Calculated properties

AlF6LiSr (space group P-31c) was studied in HSE06 hybrid DFT, where its theoretical direct band gap equals 9.79 eV. Experimentally, AlF6LiSr (P-31c) has an optical gap of 10.4 eV (optical absorption edge).

HfLa3Mg3O12Ta (space group Fddd) was studied in HSE06 hybrid DFT, where its theoretical direct band gap equals 5.90 eV.